Computed values

- PtV2S4Se2 in C2/m: r2SCAN+D3(BJ) wavenumber of the lowest-lying optical phonon at the Brillouin zone centre (negative if imaginary) 77.93 cm^-1
- SrCu2Cd in R-3m: DFT (PBEsol) wavenumber of the lowest-lying optical phonon at the Brillouin zone centre (negative if imaginary) 67.78 cm^-1, basal-plane ρ_e-ph at 300 K 7.573 μΩ cm, c-axis electron-phonon resistivity at 300 K 25.73 μΩ cm, electron-phonon coupling constant λ 0.319, electronic MFP λ_e (T = 300 K) 12.71 nm
- BaOsO3 in Pm-3m, at 12 GPa: DFT (PBEsol) wavenumber of the lowest-lying optical phonon at the Brillouin zone centre (negative if imaginary) 133.1 cm^-1
- BaCuAgSnGe in Imm2: HSE06 hybrid DFT wavenumber of the lowest-lying optical phonon at the Brillouin zone centre (negative if imaginary) 35.69 cm^-1
- Ba2Sr3Pd in Immm, ε_biax = -0.8% in the (001) plane: HSE06 hybrid DFT wavenumber of the lowest-lying optical phonon at the Brillouin zone centre (negative if imaginary) 31.00 cm^-1
- MnCrB2 in Amm2, same cell size and shape as WCrB2: PET-OMat-S (machine-learned potential) wavenumber of the lowest-lying optical phonon at the Brillouin zone centre (negative if imaginary) 202.8 cm^-1
- Pb2ZrNbO6 in R3m: HSE06 hybrid DFT (remark: doubtful: a missing or small moment may come from starting with too little spin, or none) wavenumber of the lowest-lying optical phonon at the Brillouin zone centre (negative if imaginary) -37.82 cm^-1
- ordered BaTeSe0.5S0.5 in P1: PET-OMat-S (machine-learned potential) wavenumber of the lowest-lying optical phonon at the Brillouin zone centre (negative if imaginary) 28.34 cm^-1
- ZnInGaSe3Te in P1: SevenNet-l3i5 (machine-learned potential) wavenumber of the lowest-lying optical phonon at the Brillouin zone centre (negative if imaginary) 62.34 cm^-1
- Ba3SrNb2O9 in P-3m1, ε_biax = -4.5% in the (10-10) plane, all other strains zero: DFT (PBEsol) wavenumber of the lowest-lying optical phonon at the Brillouin zone centre (negative if imaginary) -158.0 cm^-1
- Mg8In in I4/mmm: DFT (PBEsol) wavenumber of the lowest-lying optical phonon at the Brillouin zone centre (negative if imaginary) 93.12 cm^-1
- MgY3C in Pm-3m, [110] axis strained by +3%, remaining dimensions unchanged: HSE06 hybrid DFT wavenumber of the lowest-lying optical phonon at the Brillouin zone centre (negative if imaginary) 91.63 cm^-1
- ZrMo3CN3 in P3m1: SevenNet-l3i5 (machine-learned potential) wavenumber of the lowest-lying optical phonon at the Brillouin zone centre (negative if imaginary) 69.37 cm^-1
- Ti5Al2 in C2/m, at 12 GPa: PET-OMAD-S (machine-learned potential) wavenumber of the lowest-lying optical phonon at the Brillouin zone centre (negative if imaginary) 177.7 cm^-1
- Ruddlesden-Popper Sr2TiO4 in I4/mmm, +1.5% biaxial strain in the (110) plane: rigid-ion Morse (force field) wavenumber of the lowest-lying optical phonon at the Brillouin zone centre (negative if imaginary) 99.27 cm^-1
- InAl2NAs2 in Cm: PET-OMat-S (machine-learned potential) wavenumber of the lowest-lying optical phonon at the Brillouin zone centre (negative if imaginary) 66.81 cm^-1
- In3Al2Sb5 in R3m: r2SCAN meta-GGA wavenumber of the lowest-lying optical phonon at the Brillouin zone centre (negative if imaginary) 28.10 cm^-1, directionally averaged lattice thermal conductivity κ_L at 300 K 13.04 W/(m·K), 300 K lattice thermal conductivity (LTC) transverse to the c axis 15.58 W/(m·K), Tr(κ_L)/3 at 300 K with zero isotopic mass variance 13.20 W/(m·K)
- H2ScBr5 in P1: r2SCAN+D3(BJ) wavenumber of the lowest-lying optical phonon at the Brillouin zone centre (negative if imaginary) 49.54 cm^-1
- Ba2La4SO7 in R3m: DFT (PBEsol) wavenumber of the lowest-lying optical phonon at the Brillouin zone centre (negative if imaginary) 48.86 cm^-1
- ZnO2 in Pa-3: DFT (PBEsol) wavenumber of the lowest-lying optical phonon at the Brillouin zone centre (negative if imaginary) 127.0 cm^-1, average ε_∞ 4.239, static refractive index n(0) averaged over directions 2.059, Δn (n_e − n_o) 0.000
- wurtzite CdSe in P63mc: PET-MAD-S 1.6 (machine-learned potential) wavenumber of the lowest-lying optical phonon at the Brillouin zone centre (negative if imaginary) 40.63 cm^-1
- BaTa2O6 in C2/m: PET-OMAD-S (machine-learned potential) wavenumber of the lowest-lying optical phonon at the Brillouin zone centre (negative if imaginary) 76.99 cm^-1, directionally averaged lattice thermal conductivity κ_L at 300 K 4.027 W/(m·K), Tr(κ_L)/3 at 300 K with zero isotopic mass variance 4.032 W/(m·K)
- VPd2 in Immm, under uniaxial strain of -2.4% in the [001] direction: rev-vdW-DF2 wavenumber of the lowest-lying optical phonon at the Brillouin zone centre (negative if imaginary) 134.7 cm^-1
- K4H3F in I4/mmm: r2SCAN meta-GGA wavenumber of the lowest-lying optical phonon at the Brillouin zone centre (negative if imaginary) 88.10 cm^-1
- NTe2O in P-1: rVV10 wavenumber of the lowest-lying optical phonon at the Brillouin zone centre (negative if imaginary) 27.69 cm^-1
- γ-MoC in P-6m2, ε_biax = +2% in the (0001) plane, all other strains zero: PET-OMAD-S (machine-learned potential) wavenumber of the lowest-lying optical phonon at the Brillouin zone centre (negative if imaginary) 540.4 cm^-1
- K2AgI2Br in Immm: r2SCAN meta-GGA wavenumber of the lowest-lying optical phonon at the Brillouin zone centre (negative if imaginary) -52.26 cm^-1, average ε_∞ 3.309, static refractive index n(0) averaged over directions 1.819
- Ti2VMoN2 in Imm2, under uniaxial strain of -3% in the [001] direction: r2SCAN meta-GGA wavenumber of the lowest-lying optical phonon at the Brillouin zone centre (negative if imaginary) 165.1 cm^-1
- In2B2PSb3 in P3m1: HSE06 hybrid DFT wavenumber of the lowest-lying optical phonon at the Brillouin zone centre (negative if imaginary) 31.41 cm^-1
- B5N4As in I-4: r2SCAN meta-GGA wavenumber of the lowest-lying optical phonon at the Brillouin zone centre (negative if imaginary) 386.9 cm^-1, directionally averaged lattice thermal conductivity κ_L at 300 K 80.45 W/(m·K), 300 K lattice thermal conductivity (LTC) transverse to the c axis 78.94 W/(m·K), lattice thermal conductivity parallel to c (300 K) 83.47 W/(m·K), Tr(κ_L)/3 at 300 K with zero isotopic mass variance 86.12 W/(m·K)
- BaNiBiO6 in P312, on the lattice of BaPtBiO6: DFT (PBEsol) wavenumber of the lowest-lying optical phonon at the Brillouin zone centre (negative if imaginary) 76.07 cm^-1
- Ag2Cu2TiTe4 in I-42m, ε_biax = +0.75% in the (001) plane: r2SCAN meta-GGA wavenumber of the lowest-lying optical phonon at the Brillouin zone centre (negative if imaginary) 45.57 cm^-1